Calculated properties

Crystal & Symmetry & Functional & Bulk modulus K [GPa] & observed \\
\hline
TiCrCN & P4mm & DFT-PBEsol & 282 & - \\
WC-type VN & P-6m2 & DFT-PBEsol & 362 & VN (B1, Fm-3m): bulk modulus = 268 GPa (film on MgO substrate, may not reflect bulk value) \\